{"formula": "polar orthorhombic (Pca21) Hf0.5Zr0.5O2 with Sr on 6.25% of the cation sites and Nb on 12.5% of the cation sites", "case": "stress-free, one quasi-random Hf13Zr13Nb4Sr2O64 cell, single domain, axis 1 the long one and 3 along the polarization as counted from fluorite", "xc": "DFT-LDA", "remark": "not checked against measurements", "elastic constant C11 [GPa]": 362, "elastic constant C22 [GPa]": 375, "elastic constant C33 [GPa]": 385, "elastic constant C23 [GPa]": 136, "elastic constant C13 [GPa]": 127, "elastic constant C12 [GPa]": 151}
{"formula": "aqueous cleavage of the Si-Si bond of SiH(OSiH3)(SiH3)-SiH3 (a cluster model of silicon's native oxide) by HF2⁻ with NH4⁺", "case": "3 additional explicit water molecules, 1 M preassociated etchant, associative pathway", "xc": "LC-ωPBE-D3(BJ)/SMD//B3LYP-D4", "remark": "this method missed its lab check; the change with temperature is unreliable; B3LYP-D4 and ωB97M-V disagree, so the saddle may be misplaced", "log10 of the Eyring rate per bond in s⁻¹ (80 °C, 1 mol/L of preassociated etchant)": -2.9}
{"formula": "tetragonal-phase SrTiO3(001), SrO-terminated and hydroxylated (3.3 Sr–OH–Sr bridges and 3.3 lattice OH per nm²)", "case": "etch step *Sr + *OH + HF(g) + HF(g) → *Sr-F + HF(g) + H2O(g) (HF turning OH into H2O, with a second HF as the proton's relay, with its F going to Sr), 1.21 nm² supercell", "xc": "RPBE//r2SCAN+rVV10", "remark": "not checked against measurements; a better way to the gas may need less; other bonds change too; the surface is metastable, as it has a lower form", "desorption energy of both gaseous products [eV]": 1.72}
{"formula": "a-InGaZnO (In:Ga:Zn = 2:1:3)", "case": "O atom (bonded to 2 In, 1 Ga and 1 Zn; 2.83 Å from the defect) at an O vacancy holding one H (charge +1; as H on metal; the missing O was bonded to 2 In and 1 Ga; nearest metals In at 2.1 Å, In at 2.3 Å, Ga at 2.7 Å, Zn at 3.0 Å and Ga at 3.2 Å)", "xc": "LAK on r2SCAN geometries", "remark": "such values missed their lab check; a learned potential made the glass; includes a lasting rearrangement of the glass", "quadrupole coupling C_Q of ¹⁷O [MHz]": -3.25}
{"formula": "amorphous SiO2 surface at a coverage of 4.1 F atoms per nm²", "case": "C atom (bonded to 3 H and N; one of 6 alike) of intact adsorbed HfCp(NMe2)3, 0.69 nm⁻² coverage", "xc": "r2SCAN ΔSCF on r2SCAN+rVV10 geometries", "remark": "its lab check passed, but had no case like this; one small patch, and a learned potential made the glass; the surface is metastable, as it has a lower form", "core-level C 1s binding energy (from the vacuum level of the adsorbate-free surface, calibrated to one measured line) [eV]": 291.33}
{"formula": "C", "sg": "Fd-3m", "case": "interstitial C, charge -1, D2 but nearly D2d symmetry, local vibrational mode: the highest of 2, mainly a stretch of C-C", "xc": "r2SCAN meta-GGA", "harmonic wavenumber [cm-1]": 1926, "harmonic wavenumber (¹³C in place of ¹²C at the defect's C) [cm-1]": 1887, "harmonic wavenumber (¹³C in place of ¹²C at a C 1.29 Å from the defect's C) [cm-1]": 1892}
{"formula": "a-Al2O3-coated a-In3GaZn2O8", "case": "O atom (bonded to 2 Al at 1.77 to 1.79 Å and 1 In at 2.18 Å; 2.6 Å from the defect's centre; 2.2 Å into the amorphous Al2O3 from the interface) at an O vacancy (charge +2; 1.2 Å into the amorphous Al2O3 from the interface) in a stack", "xc": "HSE06 ΔSCF", "remark": "atoms' shifts narrowly missed their lab check; one small model of the interface; includes a wider rearrangement of the stack", "core-level O 1s binding-energy shift (relative to the same atom without the defect) [eV]": 0.05}
{"formula": "NbSi2", "sg": "#180", "case": "manganese substitutional on niobium", "xc": "optB86b-vdW on r2SCAN geometries", "magnetic moment of Mn [μB]": 1.25}
{"formula": "gaseous Mo(NtBu)Cl2", "case": "name: (tert-butylimido)dichloromolybdenum", "xc": "G0W0@ωB97X-D3(BJ)//ωB97X-D3(BJ)", "remark": "not checked against measurements", "binding energy of occupied level 7 (counted from the highest, with levels of like energy grouped) [eV]": 11.9, "binding energy of occupied level 8 (counted from the highest, with levels of like energy grouped) [eV]": 12.2, "binding energy of occupied level 9 (counted from the highest, with levels of like energy grouped) [eV]": 12.7, "binding energy of occupied level 10 (counted from the highest, with levels of like energy grouped) [eV]": 13.1, "binding energy of occupied level 11 (counted from the highest, with levels of like energy grouped) [eV]": 13.1, "binding energy of occupied level 12 (counted from the highest, with levels of like energy grouped) [eV]": 13.3}
{"formula": "hydroxyl-terminated wurtzite ZnO(0001) with bridging OH at a surface density of 5.6 nm⁻²", "case": "surface Zn atom (bonded to 3 O, and to S of the adsorbate; 1.2 Å below the adsorbate-free surface's top heavy atom) beside the adsorbed product of the step OH* + H2S → SH* + H2O, 0.92 nm⁻² coverage", "xc": "r2SCAN on r2SCAN+rVV10 geometries", "remark": "the slab has an unscreened polarization field; the product may have lower forms", "Bader charge of Zn (ground state) [e]": 1.17, "Bader charge of Zn (with the core hole, counting its charge) [e]": 1.73}
{"formula": "HfO2 with an interfacial layer of SiO2 on Si0.75Ge0.25(001) strained to match silicon", "case": "Si atom (bonded to 1 O at 1.62 Å, 1 F at 1.64 Å and 2 Si at 2.34 to 2.38 Å; bonded to the added F; 0.4 Å into the Si0.75Ge0.25 from the Si0.75Ge0.25/SiO2 interface at the channel's upper face) at an O vacancy with added 2 F (charge 0; 0.2 Å into the Si0.75Ge0.25 from the Si0.75Ge0.25/SiO2 interface at the channel's upper face) in a stack", "xc": "HSE06 ΔSCF", "remark": "atoms' shifts narrowly missed their lab check; one small model of the interface; the alloy is an ordered stand-in; the frozen core made Si's shifts 12% too large in test molecules", "core-level Si 2p binding-energy shift (relative to the mean line inside the Si0.75Ge0.25 without the defect) [eV]": 2.26}
{"formula": "bare Cu(111)", "case": "Cl atom (bonded to C; one of 2 alike) of intact adsorbed CCl4, coverage 1.14 per nm²", "xc": "r2SCAN ΔSCF on r2SCAN+rVV10 geometries", "remark": "not checked against measurements; at best metastable, as a reacted form is lower", "initial-state part of the Cl 2p3/2 shift (relative to Cl bonded to C in gaseous CCl4, after adding the adsorbate-free surface's work function) [eV]": 1.01}
{"formula": "monoclinic ZrO2", "sg": "#14", "case": "silicon-niobium pair (Si_{Zr}–Nb_{Zr}), charge 0, spin 1/2, about C1 symmetry, nucleus: O with 1 Nb at 2.01 Å and 2 Zr at 2.09 to 2.13 Å, 2.01 Å from the atom with the most spin", "xc": "DD-PBE0 on HSE06 geometries", "isotropic ¹⁷O hyperfine coupling a [MHz]": 1.92, "axial ¹⁷O hyperfine coupling b (A∥ = a + 2b) [MHz]": -4.54, "quadrupole coupling eQVzz/h of ¹⁷O [MHz]": 2.31, "net spin on the atom (in its Voronoi cell) [electrons]": 0.035}
{"formula": "surface reaction O3_ads → O2_ads + O_ads on Rh(211) with 7.5 × 10¹⁴ cm⁻² of preadsorbed O", "case": "supercell area of 1.07 nm²", "xc": "harmonic transition-state theory on RPBE//rev-vdW-DF2", "remark": "a stray imaginary mode, so a lower structure may lie near; an adsorbed state may be short-lived; it may split as it lands; the layer rearranges into a higher form than its reference, and a lower one may exist; no saddle, as the path falls straight to the products", "log10 of the forward rate constant in s⁻¹ (200 °C)": 11.7, "log10 of the forward rate constant in s⁻¹ (300 °C)": 11.8, "log10 of the forward rate constant in s⁻¹ (400 °C)": 11.9}
{"formula": "Si", "case": "chlorine-carbon pair (Cl_{i}–C_{Si}), net spin moment: 1 μB for charge 0, 0 μB for charge -1, metastable defect configuration for charge -1", "xc": "DD-r2SCAN", "remark": "one charge would lose its carrier to a band; such values missed their lab check", "relaxation energy (charge 0, from the geometry of charge -1) [eV]": 0.13, "Huang Rhys factor (charge 0, from the geometry of charge -1)": 4.6, "effective phonon energy (charge 0, along the 0/-1 configuration coordinate) [meV]": 29, "relaxation energy (charge -1, from the geometry of charge 0) [eV]": 0.08, "Huang Rhys factor (charge -1, from the geometry of charge 0)": 2.9, "effective phonon energy (charge -1, along the 0/-1 configuration coordinate) [meV]": 27}
{"formula": "a single Bi adatom on Pt(111)", "xc": "DFT (PBEsol)", "remark": "the same calculation in r2SCAN+rVV10 missed its lab check on metal adatoms", "adsorption energy from the free atom (negative if bound) [eV]": -4.790}